According to rev-vdW-DF2, Si-terminated TaSi₂(101̄2) with 15.7 Si per nm² preadsorbed plus adsorbed atomic F (slab area 1.53 × 10⁻¹⁴ cm² per cell) (remark: the layer has a lower arrangement that the search missed; the layer is metastable) has a d_min(F–Si), adsorbate F to surface Si of 1.62 Å.

At the RPBE ΔSCF on r²SCAN+rVV10 geometries level, a C atom (in CH3Si; bonded to 3 H and Si) of reacted SiMeCl3 (split into CH3Si (on Mo) and 3 × Cl (on Mo)) on clean (110) surface of molybdenum (at a coverage of 0.89/nm²) (remark: its lab check passed, but had no case like this; other products may be lower) shows an E_B(C 1s) (E_F = 0, calibrated to one experimental line) of 284.11 eV.

At the RPBE level, an ordered alloy with Ti on 1 of 16 W sites in W [Im-3m] (neutral W15Ti cell of symmetry Pm-3m, in tension along [100], other stresses relaxed) (remark: not checked against measurements; earlier instabilities weren't tested) shows a theoretical tensile strength, taken at the first true-stress peak of 28.6 GPa, a critical engineering strain ε_c at peak tensile stress of 16.1 % and a Δσ_ideal/σ_ideal(pure host) of 4.3 %.

According to r²SCAN+rVV10//rev-vdW-DF2, loss of the cyclic CH₂CH₂CHCHCH₂CHCHCH ligand from adsorbed Pt(cyclo-CH₂CH₂CHCHCH₂CHCHCH) to the Pt(111) surface, leaving Pt* (remark: the same calculation in rev-vdW-DF2 missed its lab check; the saddle has no imaginary mode on a rigid slab; the barrier may be too low, as DFT didn't follow the whole path; the barrier may be far too high, as the path may not begin at the reactant's lowest pose; DFT didn't follow the whole path) has a barrier height from the adsorbed reactant to the transition state of 1.27 eV.